DFT results

Crystal; Space group; Method; Result
tetragonal Th-Pd-Ag compound ThPd₅Ag₂; I4/mmm; the bands' velocities (r2SCAN, with PBEsol's spin-orbit correction); unscreened plasma frequency ωp from the r²SCAN functional 2.81 eV
orthorhombic neodymium copper tin germanide (Nd₃Cu₄Sn₂Ge₂); Immm; r2SCAN; "unscreened plasma frequency ωp from the r²SCAN functional 2.95 eV; r2SCAN square-wire resistivity ρ (w = 8 nm, T = 300 K) 31.1 uOhm cm; r2SCAN electron-phonon resistivity at 77 K in the Ziman approximation 4.03 uOhm cm; Drude relaxation time at 300 K (r2SCAN) 24.8 fs; temperature coefficient of the phonon-limited resistivity at 300 K in r2SCAN 0.353 % per K; maximum-to-minimum directional resistivity ratio 2.58"
Y2Zr3Si4; P21/c; r2SCAN; "unscreened plasma frequency ωp from the r²SCAN functional 2.14 eV; r2SCAN square-wire resistivity ρ (w = 8 nm, T = 300 K) 95.1 uOhm cm; r2SCAN electron-phonon resistivity at 77 K in the Ziman approximation 9.34 uOhm cm; Drude relaxation time at 300 K (r2SCAN) 13.7 fs; temperature coefficient of the phonon-limited resistivity at 300 K in r2SCAN 0.383 % per K; maximum-to-minimum directional resistivity ratio 1.22"
orthorhombic titanium gallium nitride (Ti₄GaN₂); Cmcm; r2SCAN; "unscreened plasma frequency ωp from the r²SCAN functional 3.07 eV; r2SCAN square-wire resistivity ρ (w = 8 nm, T = 300 K) 26.4 uOhm cm; r2SCAN electron-phonon resistivity at 77 K in the Ziman approximation 2.95 uOhm cm; electron mean free time in the Drude model at 300 K 14.4 fs; temperature coefficient of the phonon-limited resistivity at 300 K in r2SCAN 0.431 % per K; resistivity anisotropy ρ_max/ρ_min (r2SCAN) 4.07"
monoclinic holmium iridium silicide (Ho₂Ir₂Si); C2/c; r2SCAN; "unscreened plasma frequency ωp from the r²SCAN functional 2.99 eV; r2SCAN square-wire resistivity ρ (w = 8 nm, T = 300 K) 92.6 uOhm cm; r2SCAN electron-phonon resistivity at 77 K in the Ziman approximation 19.91 uOhm cm; Drude relaxation time at 300 K (r2SCAN) 5.5 fs; temperature coefficient of the phonon-limited resistivity at 300 K in r2SCAN 0.349 % per K; resistivity anisotropy ρ_max/ρ_min (r2SCAN) 2.38"
monoclinic nickel palladium silicide (Ni₃PdSi₄); P2₁/m; r2SCAN; "unscreened plasma frequency ωp from the r²SCAN functional 5.05 eV; r2SCAN square-wire resistivity ρ (w = 8 nm, T = 300 K) 19.3 uOhm cm; r2SCAN electron-phonon resistivity at 77 K in the Ziman approximation 1.86 uOhm cm; Drude relaxation time at 300 K (r2SCAN) 13.6 fs; temperature coefficient of the phonon-limited resistivity at 300 K in r2SCAN 0.380 % per K; maximum-to-minimum directional resistivity ratio 1.33"
monoclinic Sr-Ag-Al compound Sr₂AgAl₃; Cm; r2SCAN; "unscreened plasma frequency ωp from the r²SCAN functional 3.52 eV; r2SCAN square-wire resistivity ρ (w = 8 nm, T = 300 K) 47.7 uOhm cm; r2SCAN electron-phonon resistivity at 77 K in the Ziman approximation 8.02 uOhm cm; electron mean free time in the Drude model at 300 K 8.08 fs; temperature coefficient of the phonon-limited resistivity at 300 K in r2SCAN 0.361 % per K; resistivity anisotropy ρ_max/ρ_min (r2SCAN) 2.82"
trigonal Hf₆CO; P3̄1c; r2SCAN; "unscreened plasma frequency ωp from the r²SCAN functional 1.77 eV; r2SCAN square-wire resistivity ρ (w = 8 nm, T = 300 K) 78.3 uOhm cm; r2SCAN electron-phonon resistivity at 77 K in the Ziman approximation 10.12 uOhm cm; electron mean free time in the Drude model at 300 K 25.6 fs; temperature coefficient of the phonon-limited resistivity at 300 K in r2SCAN 0.371 % per K; resistivity anisotropy ρ_max/ρ_min (r2SCAN) 1.86"